Simulation summary

We ran r2SCAN+SOC on O6SbTeTl [P312, trigonal] and found that its electron effective mass m* is 0.39 mₑ. When AlAuGeSe4 [C2, monoclinic] is calculated with PBEsol, the electron effective mass m* is 0.11 mₑ. We ran PBEsol on Cs2BaSrTe2F2 [P4mm] and found that its electron effective mass m* is 1.06 mₑ. We ran PBEsol on the beryllium zinc sulfide BeZnS2 [Cm, monoclinic] (remark: doubtful) and found that its electron effective mass m* is 0.39 mₑ. We ran SCAN on an atomically thin sheet of beta-CuI [P-3m1, trigonal] (3L) and found that its electron effective mass m* is 0.28 mₑ. When AsBaPSb [Cm, monoclinic] is calculated with r²SCAN, the electron effective mass m* is 0.40 mₑ. We ran PBEsol on Ag2GeMgS4 [I-4, tetragonal] and found that its electron effective mass m* is 0.17 mₑ. When ordered Li2BeSn0.25Ge0.75 [P-43m, cubic] is calculated with HSEsol, the electron effective mass m* is 0.30 mₑ. We ran WC on the lithium gallium sulfide LiGaS2 [I-42d, tetragonal] and found that its electron effective mass m* is 0.33 mₑ. We ran mBEEF on AsNaO4Zn [I-4, tetragonal] and found that its electron effective mass m* is 0.45 mₑ. When an atomically thin sheet of hafnium sulfide HfS2 [R-3m, rhombohedral] (2L) is calculated with mTASK, the electron effective mass m* is 0.45 mₑ. When an atomically thin sheet of Ga3S2Se [Cm, monoclinic] (2L) is calculated with HISS (remark: doubtful), the electron effective mass m* is 0.58 mₑ.